silanol-terminated α-quartz SiO2(0001) slab (geminal SiOH: 9.7 nm⁻²), N atom (in C12H33N4Zr; bonded to 2 C and Zr; one of 3 alike) of reacted Zr(NEtMe)4 (turned into C12H33N4Zr (with H from the slab, on O)), adsorbed at a surface density of 0.70 × 10¹⁴ per cm² by PBEsol ΔSCF on r²SCAN+rVV10 geometries (remark: not checked against measurements; other products may be lower) => N 1s core-level shift with respect to N bound to 2 C and Zr in gaseous Zr(NEtMe)4 -0.07 eV